Computed values

| Compound | Space group | Case | Method | Remark | Result |
|---|---|---|---|---|---|
| monoclinic HfO$_{2}$ | - | Ir at an interstitial site, spin-polarized, total moment 0 μB at charge state +3 and 1 μB at charge state +2 | DD-r²SCAN | a lower electronic state was found; such values missed their lab check | lattice relaxation energy in charge state +3, starting from the relaxed structure of charge state +2 1.98 eV; Huang–Rhys factor S for relaxation in charge state +3 from the geometry of charge state +2 48; effective harmonic phonon energy of the q = +3 potential energy curve in the +3/+2 configuration coordinate diagram 38 meV; lattice relaxation energy in charge state +2, starting from the relaxed structure of charge state +3 2.67 eV; Huang–Rhys factor S for relaxation in charge state +2 from the geometry of charge state +3 67; effective harmonic phonon energy of the q = +2 potential energy curve in the +3/+2 configuration coordinate diagram 38 meV |
| 4H-SiC | #186 | complex of F at an interstitial site and substitutional B on the C site, 4H polytype, charge 0, on the C site with 4 Si at 1.89 Å, atom: B with 1 F at 1.48 Å and 3 Si at 1.90 to 1.92 Å, part of the defect | r²SCAN ΔSCF | such values missed their lab check, which had only other elements | B 1s binding energy minus that of boron substituting for silicon in charge state -1 -1.71 eV; initial-state contribution to the B 1s core-level shift relative to substitutional B on the Si site in charge state -1 -1.83 eV; B 1s XPS shift due to final-state effects (referenced to boron substituting for silicon in the -1 charge state) 0.12 eV |
| H interstitial in amorphous In-Ga-O (In:Ga = 1:2) | - | 180-atom supercell, sample 1 | HISS | a learned potential made the glass; the activation energy is too high, to judge by measurements | long-range diffusion barrier relative to the most stable site, q = +1 1.60 eV |
| gaseous GeCl2(NCMe) | - | name: (acetonitrile)dichlorogermanium | binary-encounter-Bethe (BEB) theory on Hartree-Fock orbitals with an ωB97M-V threshold | not checked against measurements | maximum total electron ionization cross section σ$_{max}$ 15.9 Å²; electron energy E$_{max}$ at peak ionization cross section 69 eV |
| YH$_{2}$ → YH + H (gas phase) | - | - | B2GP-PLYP-D3(BJ)//ωB97X-D3(BJ) | not checked against measurements | BDE(0 K) 2.52 eV |
| gas-phase dissociation HfCpCl2⁻ → HfCl2⁻ + Cp | - | - | ωB97M-V//ωB97X-D3(BJ) | not checked against measurements; a ground state's spin is unsure | D(0 K) 4.01 eV |
| Al(EtCp)(CH3)2 adsorbed on Al/Ir-terminated IrAl(110) | - | - | r²SCAN+rVV10//rev-vdW-DF2 | the same calculation in rev-vdW-DF2 missed its lab check | surface binding energy of the adsorbate, E$_{b}$ (negative if bound) -3.75 eV; formation energy (reference species: Al(s), CH$_{4}$(g), H$_{2}$(g)) 5.46 eV |
| oxygen vacancy in amorphous In–Ga–Zn–O (In:Ga:Zn = 4:2:3) | - | 168-atom supercell, sample 6 | DFT (r2SCAN) | a learned potential made the glass; not checked against measurements; corrected for the glass's own relaxation | long-range diffusion barrier relative to the most stable site, q = +2 1.34 eV |
| gas-phase formation of WHF$_{5}$ and Al(CH$_{3}$)$_{2}$F from WF$_{6}$ and AlH(CH$_{3}$)$_{2}$ via ligand exchange | - | - | ωB97X-D3(BJ) | - | distance between the W and F atoms of the reacting bond in the first reactant 1.84 Å; Mayer's bond order for the reacting tungsten-fluorine bond in the first-listed reactant 1.09; Hirshfeld charge of W in the first reactant 0.99 e; R_Al–H (reacting bond in reactant 2) 1.59 Å; Al–H Mayer bond order in the second reactant (reacting bond) 0.94; Hirshfeld charge on Al in the second reactant 0.55 e |
| clean amorphous InGaZnO$_{4}$ surface | - | surface Zn atom (bonded to 3 O, and to O of the adsorbate; 1.6 Å below the adsorbate-free surface's top heavy atom) beside intact adsorbed H2O, surface coverage 0.86 nm⁻² | r²SCAN on r²SCAN+rVV10 geometries | one small patch, and a learned potential made the glass; at best metastable, as a reacted form is lower | ground-state QTAIM charge of Zn 1.32 e; Q$_{Bader}$ of Zn (final state, incl. core-hole charge) 1.92 e |
| Ge(001)-(2×1):H | - | reaction PH3(g) + H* → PH2* + H2(g) (exchange with a surface group; the two bonds swap partners) at a surface Ge atom, 2.56 nm² supercell | HSE06-D3(BJ)//r²SCAN+rVV10 | not checked against measurements | E$_{a}$ from the adsorbed state 2.18 eV; transition-state energy relative to the separated reactants 1.85 eV; activation energy of the reverse reaction starting from the adsorbed products 2.29 eV; maximum uphill energy along the full pathway through desorption, from any state to any later one 2.18 eV |
| a-Si$_{3}$N$_{4}$ with 4.3 NH$_{2}$/nm² and 4.3 NH/nm² | - | reaction [CH3O3S]* + Ru(tmm)(CO)3 → [CH3O3S]Ru(tmm)(CO)2* + CO (Ru(tmm)(CO)3 = tricarbonyl(trimethylenemethane)ruthenium) at a full inhibitor layer of methanesulfonic acid (bound by MeSO3H + NH2* → CH3SO3* + NH3; 3.4 per nm²), less one molecule per cell,, 10 Pa gas pressure, 1.16 nm² cell | transition-state theory on ωB97M-V//r²SCAN+rVV10 | not checked against measurements; an unconfirmed saddle; its edge-sharing tetrahedra may be unusually reactive; one patch of a glass that a learned potential made; the slab has a lower form; with estimated vibrations | E$_{a}$(from adsorbed state, 250 °C) in the Arrhenius rate law 1.77 eV; decadic logarithm of the rate coefficient in s⁻¹ for reaction out of the adsorbed state at 250 °C -3.6; log10 of the rate constant of the reverse reaction in s⁻¹ at 250 °C 6.6; base-10 logarithm of the reactive sticking coefficient, 250 °C -15.4 |
| the gas-phase silylation Si(CH3)4 + Si2H6 → CH3Si(CH3)2SiH3 + SiH3CH3 | - | - | transition-state theory with Eckart tunneling on ωB97M-V//ωB97X-D3(BJ) | not checked against measurements | decadic logarithm of the reaction rate constant in cm³ per molecule per second at 100 °C in the high-pressure limit -63.5; decadic logarithm of the reaction rate constant in cm³ per molecule per second at 200 °C in the high-pressure limit -53.2; decadic logarithm of the reaction rate constant in cm³ per molecule per second at 300 °C in the high-pressure limit -46.4; decadic logarithm of the reaction rate constant in cm³ per molecule per second at 400 °C in the high-pressure limit -41.6 |
| a-SiO$_{2}$ (4.1 OH/nm²) | - | reaction O-[C4H12NSi]* + HfCpCl3 → O-Hf(C5H5)Cl2* + [C4H12NSi]Cl (HfCpCl3 = trichloro(cyclopentadienyl)hafnium) at a full inhibitor layer of bis(dimethylamino)dimethylsilane (bound by SiMe2(NMe2)2 + H* → SiC4H12N* + C2H7N; 2.1 per nm²), less one molecule per cell,, surface cell area 1.45 nm² | optB88-vdW//r²SCAN+rVV10 | not checked against measurements; one patch of a glass that a learned potential made; the reference layer relaxed to a lower form; the slab has a lower form | transition-state energy relative to the separated reactants 0.82 eV; activation barrier relative to the adsorbed state 1.76 eV; ΔE, separated reactants → adsorbed products -0.19 eV; E(separated products) − E(separated reactants) 0.30 eV |
| bare W(110) surface relative to amorphous SiO$_{2}$ with 4.1 OH nm⁻² | - | initial uptake of HfCl4 after the inhibitor benzaldehyde (100 Pa; a layer with a one-molecule gap in each cell wherever it stays), precursor gas at 10 Pa | transition-state theory on optB88-vdW//r²SCAN+rVV10 (no better than guessing on published processes) | r2SCAN+rVV10 missed its lab check on sticking probabilities; first steps on ideal surfaces, not a film's selectivity; one patch of a glass that a learned potential made; the slab has a lower form; this approach missed its lab check on selectivity; uptake on W(110) may be too high | decadic logarithm of the uptake rate ratio r(W(110))/r(SiO$_{2}$) at 150 °C 0.0; decadic logarithm of the uptake rate ratio r(W(110))/r(SiO$_{2}$) at 250 °C 0.0; decadic logarithm of the uptake rate ratio r(W(110))/r(SiO$_{2}$) at 350 °C 0.1 |
| zinc-blende AlP | #216 | substitutional Na on the Al site | DD-RSH-CAM | - | shortest Na–P bond length, q = +2 2.73 Å; magnitude of the Na displacement from its lattice site for defect charge +2 0.77 Å; shortest Na–P bond length, q = +1 2.70 Å; magnitude of the Na displacement from its lattice site for defect charge +1 0.75 Å; shortest Na–P bond length, q = 0 2.63 Å; magnitude of the Na displacement from its lattice site for defect charge 0 0.29 Å |
| 2H-AlN | - | substitutional B on the N site, defect charge +4, off-center B resembling an interstitial next to a vacancy, scattering by free carriers excluded, mean over crystal directions | PBEsol (partly with r²SCAN force constants) + T-matrix and Boltzmann transport | the same calculation in r2SCAN missed its lab check on dopants that give free carriers; the defect's scattering is probably a little low | defect concentration giving Δκ$_{L}$/κ$_{L}$,0 = −10% at 300 K 2.5e+18 per cm³; defect concentration giving Δκ$_{L}$/κ$_{L}$,0 = −50% at 300 K 3.4e+19 per cm³ |
| clean Ru(0001) surface | - | band of the in-plane vibration of H bonded to three Ru (the higher in wavenumber of 2 such; one mode per cell) at the reacting site after the step H2O → OH* + H* (H2O dissociates at a bond to H), 1.0 nm² surface cell | rev-vdW-DF2 | such values missed their lab check in r2SCAN+rVV10; the product may have lower forms | vibrational frequency in the harmonic approximation 792 cm⁻¹ |
| Rh | #225 | vacancy-mediated migration of Ti, substitutional on the Rh site, paired with V_Rh | RPBE on r²SCAN geometries | the same calculation in r2SCAN missed its lab check on differences between solutes | Q with thermal equilibrium vacancies 3.46 eV; extrinsic diffusion activation energy (fixed vacancy concentration) 1.70 eV |
| charge-compensated Ca-doped tetragonal ZrO$_{2}$ (P42/nmc) with Ca on 3.12% of cation sites and vacancies on 1.56% of O sites | - | relaxed lattice parameters and positions (zero stress), one Zr$_{31}$CaO$_{63}$ SQS, no configurational averaging | DFT (PBEsol) | the same calculation in r2SCAN+rVV10 missed its lab check | ⟨ε^S⟩, static relative permittivity 48.7; ε$_{min}$^S (static, smallest principal value) 21.2; intermediate principal component of the static permittivity tensor (clamped) 60.4; largest eigenvalue of the static dielectric tensor at fixed strain 64.6 |
| the gas-phase insertion MoCl4 + SiF2 → Mo(SiClF2)Cl3 | - | - | ωB97X-D3(BJ) | - | ΔS$_{rxn}$ at 298 K and 1 bar -157.1 J/(mol K); ΔZPE of reaction 7.9 kJ mol⁻¹ |
| Y/Mo co-substituted ZrO$_{2}$ (monoclinic, P21/c) with cation fractions of 12.5% and 6.25%, respectively | - | relaxed lattice parameters and positions (zero stress), one Zr$_{26}$Y$_{4}$Mo$_{2}$O$_{64}$ SQS, no configurational averaging | DFT (PBEsol) | not checked against measurements | E − E_Pca2_1 -39.8 meV per formula unit |
| HfSiO$_{4}$ | #141 | H at an interstitial site, charge -1, C2h symmetry, local vibrational mode: the highest of 2 | DFT (r2SCAN) | rough, as the stretch pulls hard on its neighbours | Δω$_{harm}$ (H→D at the defect) -622.2 cm⁻¹; ratio of harmonic wavenumbers before and after replacing the H atom in the defect with deuterium 1.394 |
| the aqueous cleavage of the Ge-O bond of GeCl(OH)2-OGeH3 (a cluster model of GeO2) by OH⁻ | - | 3 further explicit waters, etchant at 1 mol/L, associative path | r²SCAN-D4/SMD//B3LYP-D4 | this method missed its lab check | ΔG‡ at 25 °C (maximum rise in G from the reactants or any prior minimum) 56.1 kJ mol⁻¹; log10 of the per-bond transition state theory rate in s⁻¹ at 25 °C in 1 M etchant 3.0 |
| perovskite SrTiO$_{3}$:La,Al (1 La_Sr + 1 Al_Ti per 4 f.u.) | - | most stable of the configurations considered, (001) layer under +1% equibiaxial strain, sp. gr. P1, a ≤ b (pseudocubic) | DFT (PBEsol) | not checked against measurements; for one orientation of the dopants; the cell is polar, so this may be a frozen ferroelectric's response; omits the quantum motion that keeps real SrTiO3 non-polar; includes local shifts around the defects | ionic polarization P$_{ion}$ (nominal charges) 6.0 μC cm⁻² |
| amorphous In-Ga-Zn oxide (In:Ga:Zn = 1:1:2) | - | O atom (neighbours Zn at 1.86 Å (which has 3 O), Zn at 2.06 Å (5 O), Zn at 2.08 Å (4 O), Zn at 2.18 Å (4 O); 3.28 Å from the defect) at an O vacancy (charge +1; the missing O was bonded to 2 In and 2 Zn; nearest metals Zn at 2.0 Å, In at 2.1 Å, In at 2.3 Å, Zn at 2.5 Å and In at 3.2 Å) | HSE06 on r²SCAN geometries | a learned potential made the glass; this form is never the stable one in HSE06 | local s spin magnetization inside the PAW sphere 0.003 electrons; on-site p spin magnetisation within the PAW radius 0.033 electrons |
| F-terminated α-Al$_{2}$O$_{3}$(0001) (15.3 F/nm²) | - | ligand transfer F* + HCOOH → HCOO* + HF, which hands HCOO to a top Al atom (originally bonded to 3 O and 3 F), 1.37 nm² supercell | HSE06-D3(BJ)//r²SCAN+rVV10 | not checked against measurements; the ligand ends on another atom | energy of reaction between the separated reactants and the separated products 0.61 eV |
| polar orthorhombic (Pca21) HfO2 with Ta on 3.12% of the cation sites and N on 1.56% of the anion sites | - | stress-free, one quasi-random Hf31TaO63N cell | r²SCAN+rVV10 | not checked against measurements | Hill-averaged bulk modulus 230 GPa; arithmetic mean of the Voigt and Reuss shear moduli 122 GPa |
| vacuum-separated ZrO$_{2}$ (101) slab containing 8 cation planes and constructed from the non-centrosymmetric orthorhombic structure (space group Pca2_1) | - | c as the polar axis, uptake of 2 H$_{2}$O per surface plus transfer of 1 H⁺ from the positive to the negative surface, cell area 37 Å² | r²SCAN on r²SCAN+rVV10 geometries | not checked against measurements | surface energy (mean of both faces, relative to the crystal and free H2O at 0 K) 0.21 J/m^2; formation energy relative to monoclinic P21/c bulk and gas-phase H$_{2}$O at 0 K 112.2 meV per cation; parent-crystal ΔE vs. bulk monoclinic (P21/c) 50.0 meV per cation; energy change per cell on H$_{2}$O uptake, relative to the bare film (negative if favourable) -7.804 eV |
| two-atom system of uncharged Zr and Tc in free space | - | lowest electronic state found, relative to the separated-atom limit | scalar-relativistic Hartree-Fock | not checked against measurements | E$_{int}$ at R = 0.7 Å 847.8 eV; E$_{int}$ at R = 0.8 Å 516.3 eV; E$_{int}$ at R = 0.9 Å 310.1 eV; E$_{int}$ at R = 1 Å 185.8 eV; E$_{int}$ at R = 1.1 Å 112.2 eV; E$_{int}$ at R = 1.2 Å 67.99 eV |
| CoSi(100) slab, Co/Si-terminated, with adsorbed atomic C | - | - | r²SCAN+rVV10//rev-vdW-DF2 | the same calculation in rev-vdW-DF2 missed its lab check; the surface itself rearranges; the slab's lower magnetic state isn't used | formation energy w.r.t. CH$_{4}$(g) + H$_{2}$(g) 2.78 eV |
| initially bare Mo(110), after adsorbing 7.2 Br per nm² | - | 0.84 nm² cell | r²SCAN+rVV10 | - | ⟨q$_{Bader}$⟩, added Br, CN_Mo = 3 -0.53 e; average Br–Mo bond length of added Br bonded to 3 Mo 2.703 Å |